Calculated properties

HF-induced splitting of the Si–N bond in a water-solvated silicon nitride cluster (Si(NH₂)₂F-NHSiH₃), 1 further explicit water, etchant at 1 mol/L, an alternative to the lowest path found, associative path by r2SCAN-D4/SMD//B3LYP-D4 (remark: this method missed its lab check; ωB97M-V's Si-N barriers are far below those from measured etch rates) → Gibbs free energy barrier at 25 °C (largest rise from the reactants or any preceding minimum) 85.6 kJ/mol